Computed values

| Compound | System | Method | Remark | Ionic polarization from formal charges [μC/cm²] |
|---|---|---|---|---|
| rutile TiO2 with 1 Al for Ti and 1 interstitial H in 8 formula units | lowest arrangement found, (110) film at -2% biaxial strain, space group P1, the ideal rutile cell's axes a ≤ b | GGA-PBEsol | not checked against measurements; the cell is polar, so this may be a frozen ferroelectric's response; undoped rutile TiO2 comes out much too soft; includes local shifts around the defects | 15.5 |